{"compound": "10H-SiC", "space_group": "P3m1", "method": "HSE06+D3", "calculated smallest direct band-gap energy Eg,dir [eV]": 4.58, "crystallographic density Dx [g/cm^3]": 3.31, "ΔE vs. competing phases [meV/atom]": -351, "observed": "SiC (3C, F-43m): smallest direct gap = 6.0 eV (298 K); SiC (α (6H), P63mc): density = 3.2 g/cm³"}
{"compound": "Ir₃PdSb₄", "space_group": "P6₃/mmc", "method": "DFT (r2SCAN)", "net magnetization [Bohr magnetons per atom]": 0.00}
{"compound": "Zn₃(BO₃)₂", "space_group": "R3c", "method": "evGW0", "calculated energy gap [eV]": 5.97}
{"compound": "Rb₂ZnSiO₄", "space_group": "I-4", "method": "hybrid DFT (HSE06)", "calculated energy gap [eV]": 5.50}
{"compound": "La₃Sc₅O₁₂", "space_group": "Pm", "system": "element: O", "method": "r2SCAN, initial state alone", "mean initial-state O 1s core-level binding energy [eV]": 526.04, "maximum O 1s BE difference between sites (initial-state estimate) [eV]": 0.30}
{"compound": "Y₃NiTe₂", "space_group": "C2/m", "method": "DFT (r2SCAN)", "incompressibility [GPa]": 61}
{"compound": "Cu₃Ga₃Te₄Se₂", "space_group": "C2", "method": "r2SCAN+rVV10", "mean atomic volume [Å3/atom]": 25.1}
{"compound": "inverse spinel MgGa₂O₄", "space_group": "Imma", "method": "DFT (r2SCAN)", "net magnetization [Bohr magnetons per atom]": 0.00}
{"compound": "CuAlSi2P4", "space_group": "I-4", "system": "interstitial H", "method": "r2SCAN, against HSE06's band edges", "donor energy level below the bottom of the conduction band [eV]": 0.52, "acceptor transition level relative to the valence band maximum [eV]": 1.12, "trap depth of the deepest defect level, relative to the nearest band edge [eV]": 0.52, "formation energy of H_i⁺ at the VBM [eV]": 0.85}
{"compound": "CaMg4Te5", "space_group": "R-3m", "method": "r2SCAN+rVV10", "mean atomic volume [Å3/atom]": 27.1}
{"compound": "Mn5GaB2", "space_group": "I4/mcm", "method": "DFT (r2SCAN)", "net magnetization [Bohr magnetons per atom]": 1.29}
{"compound": "Tb₁₅P₁₄", "space_group": "I4/m", "method": "DFT (r2SCAN)", "mean atomic volume [Å3/atom]": 23.7}
{"compound": "InGeF7", "space_group": "P21", "method": "DFT (r2SCAN)", "net magnetization [Bohr magnetons per atom]": 0.00}
{"compound": "ordered Ge₀.₅Si₀.₅O₂", "space_group": "C222₁", "method": "DFT (r2SCAN)", "G-modulus [GPa]": 33, "Young modulus [GPa]": 63}
{"compound": "Sr₂₃SiO₂₄", "space_group": "Cm", "method": "hybrid DFT (HSE06)", "calculated energy gap [eV]": 2.28}
{"compound": "(0001) Ti₃Co₄Ga surface", "space_group": "R-3m", "method": "DFT (r2SCAN)", "specific surface energy [J m⁻²]": 2.51}